DFT results

Within DFT-PBE, rhombohedral MnCdTe2 (space group R3m, #160) (alternating spin-up and spin-down (10-11) planes) is found to have a max. atomic spin moment m_s of 4.748 μB.